First-principles data

- GaP2SrTl (space group No. 12): HSE06 hole mass (harmonic mean over directions) 0.093 m_e, energy of mixing from SrGa2P2 and SrTl2P2 in the R-3m structure -5.750 meV/atom
- As4Ga3In2P (space group No. 160): revTPSS (remark: doubtful: it includes the strain energy of another functional's geometry) formation energy -0.23 eV/atom
- AlGe2La2Pt (space group No. 7): PET-OMAD-S (machine-learned potential) shear modulus (Hill average) 37.31 GPa, Young's modulus (Hill average) 97.39 GPa, highest zone-centre vibration of the computed cell 346.2 cm⁻¹, energy of mixing from LaAlGe and LaPtGe in the I41md structure -26.05 meV/atom, Poisson's ratio (Hill average) 0.305, longitudinal speed of sound in a polycrystal 4.114 km/s
- Sb3Al2PAs4 (space group R3m): HSE06 formation energy -0.06 eV/atom
- Al2As4BIn (space group No. 156): PBEsol lowest optical phonon at the zone centre (negative if imaginary) 40.39 cm⁻¹
- Au2GaY2 (space group No. 65): PBEsol bulk modulus 84 GPa
- Ag7Sn (space group No. 225), +0.5% equibiaxial strain in (111): HSE06 (remark: without LO-TO splitting) highest zone-center phonon 157 cm-1
- RuTi4 (space group No. 166): SCAN density of states within about 0.4 eV of the Fermi level 0.955 states/eV per atom
- Al2INaS3 (space group No. 8), -2.25% equibiaxial strain in (001): r2SCAN (remark: without LO-TO splitting) highest zone-center phonon 498 cm-1
- chromium(II) sulfide (space group No. 194): BEEF-vdW (remark: not the ground state) density of states within about 0.2 eV of the Fermi level 0.613 states/eV per atom, spin polarisation near the Fermi level 36.42 %, largest spin moment on one atom 3.489 μB [measured: CrS (C2/c): ordered moment = 3.4 μB (for Cr, 77 K)]
- Ca2HgO3 (space group No. 166): PBEsol electron effective mass 0.80 m_e
- AgCo7 (space group No. 123): r2SCAN largest spin moment on one atom 1.968 μB
- GaIn3S4 (space group No. 160): HSE06+D3(BJ) calculated band gap 1.70 eV
- MgZn3O4 (space group P-4m2): G0W0+BSE refractive index at 589 nm with excitons 1.944
- V2MoRu (space group P4/mmm): PET-OMAD-S (machine-learned potential) formation energy -0.26 eV/atom
- MnNi5 (space group No. 65): HSE06 longitudinal speed of sound in a polycrystal 5.296 km/s, transverse speed of sound in a polycrystal 2.927 km/s, elastic Debye temperature 429.3 K
- Ag3Si2 (space group No. 166): SevenNet-l3i5 (machine-learned potential) formation energy 0.29 eV/atom
- As2BaIrRu (space group No. 119): PBEsol resistivity times mean free path, ρλ (in the basal plane) 17.55 10⁻¹⁶ Ω m², resistivity times mean free path, ρλ (along c) 25.30 10⁻¹⁶ Ω m², Poisson's ratio (Hill average) 0.282, longitudinal speed of sound in a polycrystal 4.078 km/s, transverse speed of sound in a polycrystal 2.246 km/s, elastic Debye temperature 270.7 K
- Fe5Ga (space group No. 65), under biaxial strain of +1.6% in the (001) plane, other dimensions fixed: r2SCAN calculated band gap 0.00 eV
- potassium dichloroiodate (space group No. 15): HSE06 calculated band gap 3.37 eV
- Au3La2Sb (space group No. 25): r2SCAN volume 25.8 Å³/atom
- AsIn4P3 (space group No. 156), uniaxial ε_[0001] = +2.4%, ε⊥ = 0: PBEsol+D3 energy relative to the unstrained cell 5.991 meV/atom, uniaxial stress, positive in tension 2.992 GPa
- IrSb2 (space group No. 225): PBEsol formation energy -0.17 eV/atom
- strontium plumbate (space group No. 148): r2SCAN static dielectric constant 12.3
- potassium hexafluoroaurate (space group No. 148): r2SCAN (remark: doubtful: two programs disagree under PBEsol) electron effective mass 5.56 m_e
- Co2CrS4 (space group No. 111): vdW-DF-cx (remark: doubtful: it includes the strain energy of another functional's geometry) formation energy -0.55 eV/atom
- Au2In2MgSr (space group No. 164): HSE06 formation energy -0.54 eV/atom
- CaHg3La2 (space group No. 123): r2SCAN+SOC volume 28.4 Å³/atom
- As2Ga3P (space group No. 156), +1% uniaxial strain parallel to [0001]: GFN1-xTB (tight binding) volume 23.6 Å³/atom
- CsSnTlCl6 (space group P312): PBEsol electron effective mass 2.05 m_e
- Al3Ir2NiTi3 (space group No. 189): optB88-vdW (remark: without LO-TO splitting) highest zone-center phonon 361 cm-1
- C2Zr3 (space group No. 164), +1.5% equibiaxial strain in (11-20): PBEsol density of states within about 0.2 eV of the Fermi level 0.483 states/eV per atom, energy relative to the unstrained cell 6.399 meV/atom, mean in-plane stress, positive in tension 4.398 GPa